tetragonal Na2AlBSe4 (I-4) / PBE0 / computed band gap 4.4 eV
hexagonal Cs2WO3 (P-62c) / DFT (PBEsol) / computed band gap 2.1 eV
monoclinic La4IrO7 (C2/m), -3% uniaxial strain along [010] / BEEF-vdW / computed band gap 0.0 eV
FeNi4Zn3 (P4/mmm) / PBEsol+DMFT / computed band gap 0.0 eV
tetragonal ZrTa2Fe3 (P4/mmm), spins ferromagnetic / WC / computed band gap 0.0 eV
C8H6S2 (P21/c) / HSE06+D3(BJ) / computed band gap 3.4 eV
tetragonal W2SO5 (P4mm), +1.2% shear strain between [001] and [110] / HSE06 hybrid DFT / computed band gap 1.6 eV
VHf2SSe5 (Cm) / rev-vdW-DF2 / computed band gap 0.0 eV
CdHgSSe (Ima2), +1% biaxial strain in the (001) plane / r2SCAN meta-GGA / computed band gap 0.3 eV
triclinic Zn2HgSe3 (P1), on the lattice of Zn2HgS3 / EV93 / computed band gap 0.9 eV
trigonal BaZrV2O8 (P-3m1) / MS2 / computed band gap 3.3 eV
trigonal ordered Hf0.8Ti0.2SeTe (P3m1), +0.75% uniaxial strain along [1-100] / r2SCAN+rVV10 / computed band gap 0.0 eV